Simulation summary

When PdPtSi2 (P21/m, No. 11) ((010)-plane biaxial strain: -1%) is calculated with PBEsol, the volume is 14.6 Å³/atom.